DFT results

Si3Ge2Sn (Imm2), -1.2% biaxial strain in the (001) plane | DFT (r2SCAN) | cell length a: 3.964 Å | unit cell dimension b: 3.984 Å | lattice parameter c: 17.30 Å | calculated density: 4.232 g/cm3 | nearest-neighbor distance averaged over all atoms: 2.422 Å | minimum first-shell coordination distance d_min of Sn: 2.544 Å
chalcopyrite AgGaS2 (I-42d), +1% biaxial strain in the (001) plane | DFT (PBE) | cell length a: 5.829 Å | lattice parameter c: 10.47 Å | calculated density: 4.514 g/cm3 | nearest-neighbor distance averaged over all atoms: 2.383 Å | minimum first-shell coordination distance d_min of Ag: 2.575 Å | maximum distance from Ag to its first-shell neighbors: 2.575 Å [measured: unstrained AgGaS2 (I-42d): a = 5.755 Å; unstrained AgGaS2 (chalcopyrite, I-42d): density 4.72 g/cm³ (X-ray)]
rhombohedral Hf7CN6 (R-3m, rhombohedral), -1% (0001) biaxial strain | DFT (r2SCAN) | cell length a: 3.171 Å | lattice parameter c: 55.37 Å | calculated density: 13.90 g/cm3 | nearest-neighbor distance averaged over all atoms: 2.247 Å | minimum first-shell coordination distance d_min of Hf: 2.243 Å | maximum distance from Hf to its first-shell neighbors: 2.297 Å
monoclinic AlTi (P2/m, monoclinic) | DFT (PBEsol) | cell length a: 4.560 Å | unit cell dimension b: 3.074 Å | lattice parameter c: 7.088 Å | calculated density: 3.911 g/cm3 | nearest-neighbor distance averaged over all atoms: 2.710 Å | ∠(a, c) of the conventional cell: 106.4 ° [measured: AlTi (P4/mmm): density 3.8 g/cm³ (given as specific gravity)]
trigonal ordered Ge0.5Si0.5O2 (P321, trigonal), -0.8% (0001) biaxial strain | DFT (r2SCAN) | cell length a: 5.064 Å | lattice parameter c: 8.909 Å | calculated density: 2.765 g/cm3 | nearest-neighbor distance averaged over all atoms: 1.659 Å | minimum first-shell coordination distance d_min of Ge: 1.717 Å | maximum distance from Ge to its first-shell neighbors: 1.742 Å
cubic BiLiCs2Br6 (Fm-3m, cubic), -0.5% uniaxial deformation along [111] | DFT (PBEsol) | cell length a: 11.05 Å | calculated density: 4.736 g/cm3 | nearest-neighbor distance averaged over all atoms: 2.946 Å | minimum first-shell coordination distance d_min of Cs: 3.896 Å | maximum distance from Cs to its first-shell neighbors: 3.915 Å | average strain perpendicular to the loading direction: 0.144 %
orthorhombic SnTiBa2O6 (Pmm2, orthorhombic), +1.5% uniaxial deformation along [001] | DFT (PBE) | cell length a: 4.089 Å | unit cell dimension b: 8.125 Å | lattice parameter c: 4.242 Å | calculated density: 6.330 g/cm3 | nearest-neighbor distance averaged over all atoms: 2.153 Å | minimum first-shell coordination distance d_min of O: 1.817 Å
cubic RbPbBr3 (Pm-3m), at 2 GPa | DFT (PBE) | cell length a: 5.798 Å | calculated density: 4.535 g/cm3 | nearest-neighbor distance averaged over all atoms: 3.139 Å | mean bond length between the Rb site and its 12 nearest neighbours: 4.100 Å
SiGe (Pmma), +1.2% biaxial strain in the (100) plane | DFT (PBEsol) | cell length a: 3.904 Å | unit cell dimension b: 3.982 Å | lattice parameter c: 5.618 Å | calculated density: 3.829 g/cm3 | nearest-neighbor distance averaged over all atoms: 2.402 Å | minimum first-shell coordination distance d_min of Ge: 2.429 Å
monoclinic Sn3Ge2Si (Cm, monoclinic), -1.2% uniaxial deformation along [100] | DFT (r2SCAN) | cell length a: 14.06 Å | unit cell dimension b: 4.296 Å | lattice parameter c: 6.103 Å | calculated density: 5.251 g/cm3 | nearest-neighbor distance averaged over all atoms: 2.529 Å | minimum first-shell coordination distance d_min of Si: 2.393 Å
NbZrGe2O8 (P-4m2), at 1.5 GPa | DFT (PBEsol) | cell length a: 3.452 Å | lattice parameter c: 10.49 Å | calculated density: 6.075 g/cm3 | nearest-neighbor distance averaged over all atoms: 1.945 Å | minimum first-shell coordination distance d_min of O: 1.900 Å | maximum distance from O to its first-shell neighbors: 1.996 Å
orthorhombic IrRu2HfO8 (Pmmm, orthorhombic) | DFT (PBE) | cell length a: 3.170 Å | unit cell dimension b: 6.537 Å | lattice parameter c: 6.556 Å | calculated density: 8.568 g/cm3 | nearest-neighbor distance averaged over all atoms: 1.996 Å | minimum first-shell coordination distance d_min of Ir: 1.977 Å
tetragonal ordered Hf0.5Zr0.5N (P4/mmm, tetragonal) | DFT (r2SCAN) | cell length a: 3.216 Å | lattice parameter c: 4.553 Å | calculated density: 10.50 g/cm3 | nearest-neighbor distance averaged over all atoms: 2.274 Å | minimum first-shell coordination distance d_min of Hf: 2.274 Å | maximum distance from Hf to its first-shell neighbors: 2.276 Å
trigonal ZrCaO3 (P3m1, trigonal), +2% (0001) biaxial strain | DFT-LDA | cell length a: 3.596 Å | lattice parameter c: 5.468 Å | calculated density: 4.862 g/cm3 | nearest-neighbor distance averaged over all atoms: 2.131 Å | minimum first-shell coordination distance d_min of O: 1.964 Å | maximum distance from O to its first-shell neighbors: 2.577 Å [measured: unstrained ZrCaO3 (perovskite type, Pnma): density 4.621 g/cm³ (X-ray cell volume)]
Ba2AuGaF8 (P4mm) | PBE+D3(BJ) | cell length a: 4.189 Å | lattice parameter c: 11.25 Å | calculated density: 5.833 g/cm3 | nearest-neighbor distance averaged over all atoms: 2.275 Å
hexagonal MgS (P63mc, hexagonal), +3% (0001) biaxial strain | DFT (PBEsol) | cell length a: 4.121 Å | lattice parameter c: 25.31 Å | calculated density: 2.011 g/cm3 | nearest-neighbor distance averaged over all atoms: 2.455 Å | minimum first-shell coordination distance d_min of Mg: 2.445 Å | maximum distance from Mg to its first-shell neighbors: 2.485 Å [measured: unstrained MgS (cubic, Fm-3m): density 2.68 g/cm³ (298 K)]
monoclinic GaInAsSb (Cm, monoclinic), +1% (010) biaxial strain | DFT (PBE) | cell length a: 16.47 Å | unit cell dimension b: 4.338 Å | lattice parameter c: 10.56 Å | calculated density: 5.235 g/cm3 | nearest-neighbor distance averaged over all atoms: 2.625 Å | minimum first-shell coordination distance d_min of Sb: 2.664 Å
trigonal ordered GaTe0.25Se0.75 (P3m1, trigonal), -1% (0001) biaxial strain | PBE+D3(BJ) | cell length a: 3.815 Å | lattice parameter c: 16.20 Å | calculated density: 5.234 g/cm3 | nearest-neighbor distance averaged over all atoms: 2.479 Å | minimum first-shell coordination distance d_min of Se: 2.486 Å | maximum distance from Se to its first-shell neighbors: 2.490 Å
BaFe2PbO6 (P4/mmm), -1.6% biaxial strain in the (001) plane | DFT (PBEsol) | cell length a: 3.804 Å | lattice parameter c: 7.814 Å | calculated density: 8.110 g/cm3 | nearest-neighbor distance averaged over all atoms: 2.070 Å | minimum first-shell coordination distance d_min of Ba: 2.690 Å | maximum distance from Ba to its first-shell neighbors: 2.756 Å
hexagonal MoSSe (P63mc, hexagonal) | PBE+D3(BJ) | cell length a: 3.212 Å | lattice parameter c: 12.37 Å | calculated density: 6.222 g/cm3 | nearest-neighbor distance averaged over all atoms: 2.444 Å
orthorhombic GaZn3 (Immm, orthorhombic), -1% (001) biaxial strain | DFT (PBE) | cell length a: 2.584 Å | unit cell dimension b: 4.935 Å | lattice parameter c: 10.28 Å | calculated density: 6.735 g/cm3 | nearest-neighbor distance averaged over all atoms: 2.584 Å | minimum first-shell coordination distance d_min of Ga: 2.584 Å
rhombohedral Al2Cu4AgNi (R3m, rhombohedral), -1.6% uniaxial deformation along [11-20] | DFT (PBEsol) | cell length a: 4.169 Å | lattice parameter c: 20.36 Å | calculated density: 7.857 g/cm3 | nearest-neighbor distance averaged over all atoms: 2.481 Å | minimum first-shell coordination distance d_min of Ni: 2.462 Å | maximum distance from Ni to its first-shell neighbors: 3.041 Å
Mg2Zn3O5 (R3m) | DFT (PBE) | cell length a: 3.271 Å | lattice parameter c: 39.83 Å | calculated density: 4.383 g/cm3 | nearest-neighbor distance averaged over all atoms: 1.994 Å | minimum first-shell coordination distance d_min of Mg: 1.986 Å | maximum distance from Mg to its first-shell neighbors: 1.992 Å
zinc-blende GaN (F-43m) | DFT (PBE) | cell length a: 4.549 Å | calculated density: 5.906 g/cm3 | nearest-neighbor distance averaged over all atoms: 1.970 Å | minimum pair distance r_min around Ga sites: 1.970 Å [measured: a = 4.52 Å (β), density 6.095 g/cm³ (zincblende)]
trigonal AlGa2N3 (P3m1, trigonal), +3% uniaxial deformation along [11-20] | DFT-LDA | cell length a: 3.126 Å | lattice parameter c: 7.630 Å | calculated density: 5.256 g/cm3 | nearest-neighbor distance averaged over all atoms: 1.906 Å | minimum first-shell coordination distance d_min of Al: 1.879 Å | maximum distance from Al to its first-shell neighbors: 1.919 Å
monoclinic SnPb3O4 (Pm, monoclinic), -2% (001) biaxial strain | rev-vdW-DF2 | cell length a: 5.462 Å | unit cell dimension b: 4.582 Å | lattice parameter c: 5.973 Å | calculated density: 8.965 g/cm3 | nearest-neighbor distance averaged over all atoms: 2.220 Å | minimum first-shell coordination distance d_min of O: 2.109 Å
trigonal NiCoRu (P3m1, trigonal), +1% (0001) biaxial strain | DFT (PBEsol) | cell length a: 2.582 Å | lattice parameter c: 6.077 Å | calculated density: 10.35 g/cm3 | nearest-neighbor distance averaged over all atoms: 2.482 Å | minimum first-shell coordination distance d_min of Co: 2.467 Å | maximum distance from Co to its first-shell neighbors: 2.582 Å
orthorhombic TiTa2ZrSi4 (Pmmm, orthorhombic), 3 GPa | DFT (PBEsol) | cell length a: 3.604 Å | unit cell dimension b: 4.527 Å | lattice parameter c: 7.508 Å | calculated density: 8.315 g/cm3 | nearest-neighbor distance averaged over all atoms: 2.580 Å | minimum first-shell coordination distance d_min of Ta: 2.582 Å
trigonal W3Ti3Nb2N8 (P3m1, trigonal), +3% (0001) biaxial strain | DFT (r2SCAN) | cell length a: 2.979 Å | lattice parameter c: 22.25 Å | calculated density: 9.642 g/cm3 | nearest-neighbor distance averaged over all atoms: 2.188 Å | minimum first-shell coordination distance d_min of W: 2.160 Å | maximum distance from W to its first-shell neighbors: 2.213 Å
hexagonal Re2ZrHfSi2 (P-62m, hexagonal) | DFT (PBE) | cell length a: 6.980 Å | lattice parameter c: 6.836 Å | calculated density: 12.06 g/cm3 | nearest-neighbor distance averaged over all atoms: 2.590 Å
trigonal Al4GaInN6 (P3m1, trigonal), +1.6% (11-20) biaxial strain | DFT (PBEsol) | cell length a: 3.216 Å | lattice parameter c: 15.81 Å | calculated density: 4.472 g/cm3 | nearest-neighbor distance averaged over all atoms: 1.930 Å | minimum first-shell coordination distance d_min of Al: 1.892 Å | maximum distance from Al to its first-shell neighbors: 1.949 Å
laitakarite (Bi4Se3) (R-3m, rhombohedral), +1.6% (0001) biaxial strain | PBE+D3(BJ) | cell length a: 4.345 Å | lattice parameter c: 38.74 Å | calculated density: 8.439 g/cm3 | nearest-neighbor distance averaged over all atoms: 2.972 Å | minimum first-shell coordination distance d_min of Bi: 2.913 Å | maximum distance from Bi to its first-shell neighbors: 3.420 Å [measured: unstrained Bi4Se3 (R-3m): a = 4.27, c = 39.9 Å (single crystal)]